{"compound": "orthorhombic Cs2Pt3Te4", "space_group": "Fmmm, no. 69", "system": "(110) slab, 9.0 Å thin film", "method": "DFT-r2SCAN", "surface energy [J/m2]": 0.7}